Simulation summary

baddeleyite-type TaNO, (0 0 1) face, film thickness 10.3 Å / HSE06@PBE / EA: 4.54 eV
TiPtSi2 [Pmn21], (010) surface, 10.9 Å film / PBE+rVV10L / calculated band gap Eg: 0.00 eV